Simulation summary

formula & symmetry & case & method & remark & result \\
\hline
wurtzite ZnSe & P63mc & under uniaxial strain of +1.6% in the [0001] direction & DFT (PBE) & - & ΔE vs. the undeformed cell 1.740 meV atom⁻¹; σ_uniaxial (tensile > 0) 1.540 GPa \\
tetragonal WGeSi & I4mm & - & PET-OMat-S (machine-learned potential) & - & E_f -0.1 eV/atom \\
trigonal MgZn5Se6 & P3m1 & biaxial ε∥ = +0.8%, (10-10) plane & DFT-LDA & - & c-axis length 19.79 Å; crystallographic density Dx 5.077 g/cc; ⟨dNN⟩ 2.433 Å; shortest center-to-vertex distance in the Se coordination polyhedron 2.423 Å; longest Se–X distance (X = first-shell neighbor) 2.571 Å; strain perpendicular to the (10-10) plane -0.708 % \\
CoO2 & - & 2D sheet, uniaxial ΔL/L0 = +1.6% along the in-plane direction orthogonal to a shortest lattice vector & DFT (PBEsol) & - & net magnetization 0.3 μB per atom \\
monoclinic EuMnSi2O6 & C2/c & - & PBE+U & - & mean atomic volume 13 Å³ per atom \\
monoclinic As2S3 & C2/m & - & PET-MAD-S 1.6+D3(BJ) (machine-learned potential) & doubtful: it relaxed to a cell whose proportions differ from the given one's by over 8%; without LO-TO splitting & top zone-centre optical mode 380 cm⁻¹ \\
monoclinic ScAlIn2N4 & P2/m & biaxial ε∥ = +1%, (001) plane & hybrid DFT (HSE06) & doubtful: it includes the strain energy of another functional's geometry & ΔE vs. the undeformed cell 9.918 meV atom⁻¹ \\
tetragonal LaAgAl3 & I4mm & - & PET-MAD-S 1.6 (machine-learned potential) & - & E_f -0.5 eV/atom \\
hexagonal InCuAl2O4 & P-6m2 & - & DFT (PBE) & - & arithmetic mean of the Voigt and Reuss shear moduli 83.24 GPa; Young's modulus (Voigt–Reuss–Hill average) 211.5 GPa; C11 288.5 GPa; C12 78.51 GPa; C13 54.38 GPa; C33 449.8 GPa \\
Mg10TlIn & C2 & - & DFT (PBE) & - & E_f 0.0 eV/atom \\
monoclinic Ba2TeO5 & C2/c & - & LAK & doubtful: it includes the strain energy of another functional's geometry & E_f -2.3 eV/atom \\
orthorhombic TiMo2ReS8 & Imm2 & - & PBE+D3(BJ) & - & longest Ti–X distance (X = first-shell neighbor) 2.433 Å \\